Simulation summary

1. Fe4 W1 (I4/mmm): r2SCAN+SOC density of states within about 0.2 eV of the Fermi energy 0.636 states/eV per atom, highest spin magnetic moment among all atomic sites 2.725 μ_B, maximum absolute site-resolved orbital moment m_orb 0.066 μ_B
2. Se1 Sr3 Te2 (P-3m1): PET-OMAD-S (machine-learned potential) ΔHf -1.84 eV/atom
3. Ni3 Sn1 (I4/mmm): HSE06 (remark: doubtful: it includes the strain energy of another functional's geometry) ΔE relative to Pm-3m 5.76 meV atom⁻¹
4. C1 Si5 (P-6m2), under uniaxial strain of -3% in the [1-100] direction: PET-OMAD-S (machine-learned potential) cell volume per atom 16.2 Å³ per atom